r²SCAN gives MoV6W5 in Immm a volume per atom of 14.4 Å^3/atom.
GGA-PBEsol predicts that a neutral hydrogen vacancy (site 1 of 2) in hilgardite-1A (B5Ca2ClH2O10) in P1 (40-atom cell, from the pure elements) has a formation energy E_f of 2.99 eV.
HSE gives an iodine-on-tellurium substitution (next to 2 Cd and 2 Mg) in Cd2MgSTe2 in Cm (1 in 12) (remark: doubtful: it includes the strain energy of another functional's geometry) a substitution energy of 1.16 eV.
r²SCAN predicts that Ba2SrFe2PbO9 in P-3m1 has a DOS within ~0.4 eV of EF of 0.114 states/eV per atom, a spin polarization near EF of 65.16 % and a max. atomic spin moment ms of 3.439 μB.
BEEF-vdW predicts that a platinum-on-tin substitution (6-fold site) in O4Sn3 in P2_1/c (1 in 12) has a substitution energy of 3.84 eV.
GGA-PBEsol predicts that a lead-on-lanthanum substitution in low-temperature orthorhombic La2NiO4 (12.5% Pb) (remark: doubtful) has a total magnetic moment per cell of 3.59 μB and a max. atomic spin moment ms of 0.713 μB.
GGA-PBEsol predicts that Na2PtS2 in Immm (remark: doubtful) has an effective mass of electrons of 0.39 m0.
HSE gives the (10-10) surface of MgSc3In2 in P-3m1 (4.3 Å film) a WF of 3.66 eV.
SevenNet-0 (machine-learned potential) gives Ag5BaMg5Sr in Pmmm a transverse acoustic velocity vT in polycrystalline form of 1.905 km/s and a Debye temperature (elastic) of 218.8 K.
DFT-LDA predicts that the (11-20) surface of GeSi6C in R3m (9.2 Å film) has a WF of 5.10 eV.
r²SCAN+D3(BJ) predicts that a (11-20) slab of Cd3Mg2S3Te2 in R3m (4.3 Å film) has an E_vac − E_CBM of 3.30 eV.
r²SCAN predicts that Te substituting for S in Ag2CuSbS4 in I-42m (1 in 16) has an a-axis lattice constant of 5.496 angstrom, a c-axis lattice parameter of 12.10 angstrom, an average distance from the dopant site to its 4 nearest neighbors of 2.724 angstrom and a change in average atomic volume of 2.037 %.